Calculated properties

| formula | symmetry | case | method | remark | result |
|---|---|---|---|---|---|
| C7H6Bi2 | P21 | - | HSE06+D3 | - | average volume per atom 14.7 Å³ per atom |
| HfMo6P4 | P-6m2 | under an applied pressure of 3 GPa | r2SCAN meta-GGA | - | cell parameter a 7.558 Å; length of lattice vector c 3.238 Å; crystal density 9.105 g/cm³; mean NN distance 2.481 Å; smallest first-neighbour distance of molybdenum 2.418 Å; maximum first-shell Mo–neighbour separation r_max 2.887 Å |
| wurtzite cadmium(II) oxide | - | relaxed from Cmc2_1 | DFT-LDA | - | total energy per atom referenced to the wurtzite (B4) structure 0.000 meV per atom |
| BaZrP2 | P4/nmm | - | PET-OMat-S (machine-learned potential) | without LO-TO splitting | highest Γ-point phonon frequency 402 1/cm |
| V7Ru | Im-3m | - | r2SCAN meta-GGA | - | formation energy per atom -0.19 eV/atom |
| CuAsN2 | Fdd2 | I-42d order | HSE06 hybrid DFT | - | absorption edge at α = 10 μm⁻¹ 2.847 eV; optical reflectivity at a wavelength of 589 nm 24.31 %; n(589 nm) 2.906; optical extinction coefficient at a wavelength of 589 nm 0.319; n(193 nm) 2.123; optical extinction coefficient at a wavelength of 193 nm 1.041 |
| Mn7Pb | Fm-3m | - | GGA-PBEsol | doubtful | magnetic moment 1.05 μB/atom |
| Mn3Ni | I4/mmm | under an applied pressure of 2 GPa | GGA-PBEsol | doubtful | electronic density of states near the Fermi level (within about 0.2 eV) 1.093 states/eV per atom; mean Fermi speed 2.842 10⁵ m/s; spin polarization near the Fermi level 32.55 %; maximum atom-resolved spin moment 1.393 μ_B |